CuNiS4 (space group C2/c, monoclinic) by r2SCAN+SOC => magnetic anisotropy constant 0.050 MJ/m³, magnetic anisotropy energy 0.017 meV per magnetic atom